We ran r²SCAN+rVV10 on ordered Mg0.25Cd0.75S in No. 215 and found that its crystal density is 4.17 g/cm3, its decomposition energy (negative if stable) is 17 meV atom⁻¹ and its E_coh is 3.26 eV/atom.

When NiCrAs2 in No. 164 is calculated with r²SCAN, the crystal density is 7.04 g/cm3, the decomposition energy (negative if stable) is 57 meV atom⁻¹, the E_coh is 3.76 eV/atom and the N(E_F) is 0.68 per eV per atom.

We ran r²SCAN on Mg2Ge3O8 in No. 12 and found that its crystal density is 4.88 g/cm3, its decomposition energy (negative if stable) is 37 meV atom⁻¹ and its E_coh is 5.10 eV/atom.

We ran rev-vdW-DF2 on ordered GeSe0.5S0.5 in No. 160 and found that its crystal density is 4.88 g/cm3 and its decomposition energy (negative if stable) is 22 meV atom⁻¹.

Experiment gives NdTe (cubic, Fm-3m) a density of 7.4 g/cm³ (theoretical density). When NdTe in Fm-3m (no spin) is calculated with r²SCAN, the crystal density is 7.02 g/cm3 and the N(E_F) is 0.561 per eV per atom.

Measurements on Cs2GeCl6 (Fm-3m) find a density of 3.45 g/cm³ ((NH4)2PtCl6 type, single crystal). We ran r²SCAN+rVV10 on Cs2GeCl6 (cesium hexachlorogermanate) in No. 225 and found that its crystal density is 3.50 g/cm3, its decomposition energy (negative if stable) is -62 meV atom⁻¹ and its E_coh is 3.24 eV/atom.

As measured, Sn (phase not stated) has a density of 7.3 g/cm³ (293 K, higher of two allotrope values). As measured, Sn (tetragonal, I41/amd) has a cohesive energy of 3.14 eV per atom. We ran r²SCAN+rVV10 on simple cubic tin (spin polarization neglected) and found that its crystal density is 7.02 g/cm3, its E_coh is 3.37 eV/atom and its N(E_F) is 0.534 per eV per atom.

We ran r²SCAN on Co2NaS4 in No. 6 and found that its crystal density is 3.52 g/cm3, its decomposition energy (negative if stable) is 53 meV atom⁻¹, its E_coh is 3.81 eV/atom and its N(E_F) is 0.67 per eV per atom.

When Mn2BiSbO6 in No. 62 is calculated with r²SCAN+U, the crystal density is 5.93 g/cm3 and the decomposition energy (negative if stable) is 136 meV atom⁻¹.

When Y2HgO4 in C2/m is calculated with r²SCAN, the crystal density is 7.08 g/cm3, the decomposition energy (negative if stable) is -16 meV atom⁻¹ and the E_coh is 5.76 eV/atom.

When Ir2Ge3 in No. 167 is calculated with r²SCAN, the crystal density is 11.11 g/cm3, the decomposition energy (negative if stable) is 79 meV atom⁻¹, the E_coh is 5.42 eV/atom and the N(E_F) is 0.61 per eV per atom.

We ran r²SCAN+U on NiGaCrO4 in P4122 and found that its crystal density is 5.74 g/cm3 and its decomposition energy (negative if stable) is -29 meV atom⁻¹.

We ran r²SCAN+rVV10 on Sc5SbSe4 in Immm and found that its crystal density is 5.20 g/cm3, its decomposition energy (negative if stable) is 44 meV atom⁻¹, its E_coh is 5.15 eV/atom and its N(E_F) is 0.56 per eV per atom.

We ran r²SCAN on Mo2EuGe2N in No. 123 and found that its crystal density is 8.46 g/cm3, its decomposition energy (negative if stable) is 4 meV atom⁻¹, its E_coh is 4.88 eV/atom and its N(E_F) is 0.64 per eV per atom.

When Sr4Fe3O10 in I4/mmm is calculated with r²SCAN, the crystal density is 5.53 g/cm3, the decomposition energy (negative if stable) is -3 meV atom⁻¹, the E_coh is 5.30 eV/atom and the N(E_F) is 0.11 per eV per atom.

Experiment gives Tl3SiTe3 (P-1) a density of 7.37 g/cm³ (triclinic, X-ray density from lattice parameters). When Tl3SiTe3 in No. 2 is calculated with r²SCAN+rVV10, the crystal density is 7.29 g/cm3, the decomposition energy (negative if stable) is -28 meV atom⁻¹ and the E_coh is 3.08 eV/atom.

We ran r²SCAN+rVV10 on ordered Hg0.5Cd0.5Te in No. 160 and found that its crystal density is 6.80 g/cm3, its decomposition energy (negative if stable) is 4 meV atom⁻¹ and its E_coh is 2.10 eV/atom.

When ZnHg2TeSe2 in No. 36 is calculated with r²SCAN+rVV10, the crystal density is 7.32 g/cm3, the decomposition energy (negative if stable) is 54 meV atom⁻¹ and the E_coh is 2.21 eV/atom.

Experiment gives K2HfF6 (C2/c) a density of 4.76 g/cm³. We ran r²SCAN on K2HfF6 (potassium fluorohafnate) in No. 225 and found that its crystal density is 4.00 g/cm3, its decomposition energy (negative if stable) is 92 meV atom⁻¹ and its E_coh is 5.10 eV/atom.

When InCoHf2 in No. 12 is calculated with r²SCAN, the crystal density is 11.44 g/cm3, the decomposition energy (negative if stable) is 52 meV atom⁻¹, the E_coh is 5.25 eV/atom and the N(E_F) is 0.76 per eV per atom.

We ran optB86b-vdW on Au2Sb3 in R-3m and found that its crystal density is 10.32 g/cm3, its decomposition energy (negative if stable) is 22 meV atom⁻¹ and its N(E_F) is 0.53 per eV per atom.

We ran r²SCAN on Zr6ZnBi2 in P-62m and found that its crystal density is 8.36 g/cm3, its decomposition energy (negative if stable) is -44 meV atom⁻¹, its E_coh is 4.88 eV/atom and its N(E_F) is 0.46 per eV per atom.

In the lab, LiFeO2 (cubic, Fm-3m) shows a density of 4.368 g/cm³ (single crystal). When gamma-lithium iron(III) oxide is calculated with r²SCAN, the crystal density is 4.43 g/cm3, the decomposition energy (negative if stable) is 24 meV atom⁻¹ and the E_coh is 4.89 eV/atom.

We ran r²SCAN on Os3CoGd2Ge4 in No. 115 and found that its crystal density is 11.76 g/cm3, its E_coh is 5.71 eV/atom and its N(E_F) is 0.50 per eV per atom.

We ran r²SCAN on Cu2MgSiTeSe3 in Cm and found that its crystal density is 4.85 g/cm3, its decomposition energy (negative if stable) is 49 meV atom⁻¹ and its E_coh is 3.56 eV/atom.

We ran r²SCAN on AlGaAsP in No. 9 and found that its crystal density is 3.90 g/cm3, its decomposition energy (negative if stable) is 19 meV atom⁻¹ and its E_coh is 3.75 eV/atom.

We ran r²SCAN on CrSc3Mg2S8 in No. 166 and found that its crystal density is 2.79 g/cm3, its decomposition energy (negative if stable) is 21 meV atom⁻¹ and its E_coh is 4.88 eV/atom.

We ran r²SCAN on Fe3Ni13 in P4/mmm and found that its crystal density is 8.97 g/cm3, its decomposition energy (negative if stable) is 6 meV atom⁻¹, its E_coh is 4.75 eV/atom and its N(E_F) is 0.75 per eV per atom.

We ran r²SCAN on cubic Laves phase Ni2Y and found that its crystal density is 7.59 g/cm3, its decomposition energy (negative if stable) is 5 meV atom⁻¹, its E_coh is 4.84 eV/atom and its N(E_F) is 0.39 per eV per atom.

In the lab, ZnGeP2 (I-42d) shows a density of 4.17 g/cm³ (chalcopyrite). When chalcopyrite ZGP in No. 122 is calculated with r²SCAN+rVV10, the crystal density is 4.21 g/cm3, the decomposition energy (negative if stable) is -46 meV atom⁻¹ and the E_coh is 3.49 eV/atom.

When NaIrS2O8 in No. 12 is calculated with r²SCAN+rVV10, the crystal density is 4.75 g/cm3, the decomposition energy (negative if stable) is -4 meV atom⁻¹ and the E_coh is 4.56 eV/atom.

When Bi3SbS6 in P21/m is calculated with r²SCAN+rVV10, the crystal density is 6.27 g/cm3, the decomposition energy (negative if stable) is 2 meV atom⁻¹ and the E_coh is 3.31 eV/atom.